With TASK, we obtain for La replacing Al near the interface of an amorphous Al2O3 layer on amorphous InGa3Zn2O8 (layer: amorphous InGa3Zn2O8, distance from interface 1: 0.4 Å, bonded atoms: 5 O) (remark: one site in one model; shallow levels aren't counted; includes a wider rearrangement of the stack) a stable charge state at the a-InGa3Zn2O8 VBM of 2 e and a q(E_F = E_CBM), a-InGa3Zn2O8 of 0.00 e.

Calculations on Zn replacing Hf near the interface of an amorphous HfO2 layer on amorphous InGa3Zn2O8 (layer: amorphous HfO2, distance from interface 1: 1.0 Å, bonded atoms: 5 O) with HSE06 (remark: one site in one model; shallow levels aren't counted) yield a stable charge state at the a-InGa3Zn2O8 VBM of 1 e and a q(E_F = E_CBM), a-InGa3Zn2O8 of -2 e.